PBE+D3(BJ) run on ZrNbSn4S6Se6 (No. 156) (remark: doubtful: the cell and its end members may not have kept one structure) finished: energy of mixing ΔE_mix (reference states: NbSn2S3Se3 and ZrSn2S3Se3, both in space group P3m1) = 3.280 meV/atom